Computed values

Formula & System & Functional & Remark & Effective correlation energy U (charge 0) [eV] \\
\hline
Ga on Si's site near the interface of Si3N4 on the polar faces of Al0.25Ga0.75N & 5.6 Å into the amorphous Si3N4 from interface 1, the metal face, (0001), of Al0.25Ga0.75N against Si3N4, at a site bonded to 4 N & r²SCAN & one site in one model; includes a wider rearrangement of the stack; involves a charge at which the stack's own anions bond to each other; the same calculation in HSE06 missed its lab check & 0.30 \\